DFT results

When the (110) surface of monoclinic CoNi4Al5 (No. 12) (7.6 Å slab) is calculated with PBEsol, the calculated energy gap is 0.00 eV.
When V_Se (q = 0) (site 2 of 2) in trigonal ordered HfS1.6Se0.4 (No. 156) (45-atom simulation cell) is calculated with HLE17 (remark: doubtful: the moment doesn't fit the electron count, so bands are partly filled on this k-mesh), the net magnetic moment of the simulation cell (spin only) is 1.781 μ_B and the largest atomic spin magnetic moment is 0.471 μ_B.